We ran DFT (r2SCAN) on an In atom (bonded to 5 O; 3.83 Å from the defect) at interstitial H (charge +1; as a hydroxyl; nearest metals Ga at 2.5 Å, Ga at 2.6 Å, In at 2.6 Å, Ga at 2.9 Å and Zn at 3.1 Å) in amorphous InGaZnO$_{4}$ (remark: not checked against measurements; a learned potential made the glass; without the cell's charged background, about 0.2 eV higher per unit of positive charge; with the core hole its sign may differ) and found that its initial-state chemical shift of the In 1s binding energy from its mean in the defect-free film is -0.02 eV and its In 1s binding energy shift in the initial-state approximation, relative to the same atom without the defect is 0.05 eV.
When an In atom (bonded to 6 O; 3.86 Å from the defect) at interstitial H (charge +1; as a hydroxyl; nearest metals Ga at 2.4 Å, Ga at 2.4 Å, In at 2.9 Å, In at 3.1 Å and Ga at 3.1 Å) in amorphous mixed oxide of indium, gallium and zinc in the atomic proportions 2:2:1 is calculated with DFT (r2SCAN) (remark: not checked against measurements; a learned potential made the glass; without the cell's charged background, about 0.2 eV higher per unit of positive charge; with the core hole its sign may differ), the initial-state chemical shift of the In 1s binding energy from its mean in the defect-free film is 1.09 eV and the In 1s binding energy shift in the initial-state approximation, relative to the same atom without the defect is 0.01 eV.
We ran DFT (r2SCAN) on an In atom (with a share of the trapped electrons; neighbours O at 2.14, 2.26, 2.27 and 2.40 Å; nearest metal In at 2.94 Å; 3.17 Å from the defect) at interstitial H (charge -1; as a hydroxyl; nearest metals In at 2.6 Å, Zn at 2.7 Å, In at 2.7 Å, In at 2.7 Å and Zn at 2.8 Å) in amorphous ternary oxide containing indium and zinc in a mole ratio of 2 to 1 (remark: not checked against measurements; a learned potential made the glass; it may ionize in a larger cell; metals trap two of the electrons, and in HSE06 such forms are almost never as stable as charge +1; without the cell's charged background, about 0.2 eV higher per unit of positive charge; with the core hole its sign may differ) and found that its initial-state chemical shift of the In 1s binding energy from its mean in the defect-free film is 0.20 eV and its In 1s binding energy shift in the initial-state approximation, relative to the same atom without the defect is 0.25 eV.
When an In atom (neighbours O at 2.16, 2.20, 2.24, 2.24 and 2.27 Å; H at 1.90 Å; nearest metal In at 3.27 Å; 1.9 Å from the defect) at an O vacancy holding two H (charge +2; as one H on metal and a hydroxyl; the missing O was bonded to 4 In; nearest metals In at 2.1 Å, In at 2.2 Å, In at 2.3 Å, In at 2.6 Å and In at 3.6 Å) in amorphous In-Ga oxide (In:Ga = 2:1) is calculated with DFT (r2SCAN) (remark: not checked against measurements; a learned potential made the glass; without the cell's charged background, about 0.2 eV higher per unit of positive charge; with the core hole its sign may differ), the initial-state chemical shift of the In 1s binding energy from its mean in the defect-free film is 0.32 eV and the In 1s binding energy shift in the initial-state approximation, relative to the same atom without the defect is 0.25 eV.